First-principles data

At the PBEsol level, nickeline (NiAs) in P63/mmc (+2% biaxial strain in the (0001) plane, other dimensions held) shows a density of electronic states g(E) within roughly 0.2 eV on either side of the Fermi level of 0.631 states/eV per atom, a polarization-averaged intraband plasma energy of 6.372 eV, a Drude ħω_p (ab-plane component) of 6.406 eV, a c-axis unscreened plasma energy of 6.302 eV, a directionally averaged resistivity–mean free path product of 7.885 10⁻¹⁶ Ω m² and a basal-plane ρλ of 7.822 10⁻¹⁶ Ω m².

At the r2SCAN level, RuCuAl2 in P4/mmm, #123 shows a density of electronic states g(E) within roughly 0.2 eV on either side of the Fermi level of 0.281 states/eV per atom, a mean Fermi speed of 6.937 10⁵ m/s, a Voigt–Reuss–Hill shear modulus of 97.52 GPa, a Hill Young's modulus E_H of 246.4 GPa, a C11 of 279.4 GPa and a C12 of 126.4 GPa.

At the r2SCAN level, HfNbN2 in P-6m2, #187 shows a density of electronic states g(E) within roughly 0.2 eV on either side of the Fermi level of 0.332 states/eV per atom, a mean Fermi speed of 4.656 10⁵ m/s, a Voigt–Reuss–Hill shear modulus of 174.5 GPa, a Hill Young's modulus E_H of 438.5 GPa, a C11 of 561.0 GPa and a C12 of 186.4 GPa.

At the PBE level, W5Ti3 in R32, #155 shows a density of electronic states g(E) within roughly 0.2 eV on either side of the Fermi level of 1.093 states/eV per atom.

At the r2SCAN level, Heusler TiRu2Al (constrained to the WRu2Al lattice) shows a density of electronic states g(E) within roughly 0.2 eV on either side of the Fermi level of 0.868 states/eV per atom, a mean Fermi speed of 3.379 10⁵ m/s, a polarization-averaged intraband plasma energy of 4.739 eV and a directionally averaged resistivity–mean free path product of 8.540 10⁻¹⁶ Ω m².

According to PBEsol, W2Ag in I4/mmm, #139 has a density of electronic states g(E) within roughly 0.2 eV on either side of the Fermi level of 0.603 states/eV per atom, a polarization-averaged intraband plasma energy of 6.841 eV, a Drude ħω_p (ab-plane component) of 7.623 eV, a c-axis unscreened plasma energy of 4.915 eV, a directionally averaged resistivity–mean free path product of 7.938 10⁻¹⁶ Ω m² and a basal-plane ρλ of 6.734 10⁻¹⁶ Ω m².

According to r2SCAN, AlB2-type ZrB2 in P6/mmm has a density of electronic states g(E) within roughly 0.2 eV on either side of the Fermi level of 0.100 states/eV per atom.

At the PBE level, WCu in P4/nmm shows a density of electronic states g(E) within roughly 0.2 eV on either side of the Fermi level of 0.561 states/eV per atom and a mean Fermi speed of 3.855 10⁵ m/s.

At the revPBE level, strontium digallide (SrGa2) in P6/mmm, #191 shows a density of electronic states g(E) within roughly 0.2 eV on either side of the Fermi level of 0.435 states/eV per atom and a mean Fermi speed of 5.435 10⁵ m/s.

At the vdW-DF-C09 level, AuCu3-type ScIn3 in Pm-3m, #221 (constrained to the YIn3 lattice) shows a density of electronic states g(E) within roughly 0.2 eV on either side of the Fermi level of 0.490 states/eV per atom and a mean Fermi speed of 6.458 10⁵ m/s.

According to PBE, A15 Nb3Rh (remark: doubtful) has a density of electronic states g(E) within roughly 0.2 eV on either side of the Fermi level of 0.790 states/eV per atom.

According to PBE, PtCoO2 in R-3m (+4.5% biaxial strain in the (0001) plane, other dimensions held) has a density of electronic states g(E) within roughly 0.2 eV on either side of the Fermi level of 0.176 states/eV per atom and a mean Fermi speed of 5.906 10⁵ m/s.

At the PBE level, B2 HfRu in Pm-3m, #221 shows a density of electronic states g(E) within roughly 0.2 eV on either side of the Fermi level of 0.230 states/eV per atom and a mean Fermi speed of 6.893 10⁵ m/s.

According to WC, gamma-titanium aluminide in P4/mmm, #123 has a density of electronic states g(E) within roughly 0.2 eV on either side of the Fermi level of 0.893 states/eV per atom, a mean Fermi speed of 3.742 10⁵ m/s, a polarization-averaged intraband plasma energy of 4.925 eV, a Drude ħω_p (ab-plane component) of 5.101 eV, a c-axis unscreened plasma energy of 4.553 eV and a directionally averaged resistivity–mean free path product of 8.654 10⁻¹⁶ Ω m².

At the PBE level, HfWC in P3m1, #156 shows a density of electronic states g(E) within roughly 0.2 eV on either side of the Fermi level of 0.327 states/eV per atom and a mean Fermi speed of 2.220 10⁵ m/s.

At the LAK level, AlB2-type NbB2 in P6/mmm (at 6 GPa) shows a density of electronic states g(E) within roughly 0.2 eV on either side of the Fermi level of 0.330 states/eV per atom and a mean Fermi speed of 8.633 10⁵ m/s.